1. CuAg$_3$Ge$_2$S$_4$Te$_2$ (space group P1): r2SCAN+D3(BJ) E$_f$ -0.27 eV/atom
2. CdB$_2$PbO$_6$ (space group R$\bar{3}$): hybrid DFT (HSE06) E$_f$ -1.76 eV/atom
3. Zr6ZnSn (space group Pm-3): PET-OMat-S (machine-learned potential) E$_f$ -0.24 eV/atom
4. CaCdZn$_2$Te$_4$ (space group P$\bar{4}$m2): hybrid DFT (HSE06) (remark: doubtful: it includes the strain energy of another functional's geometry) E$_f$ -0.80 eV/atom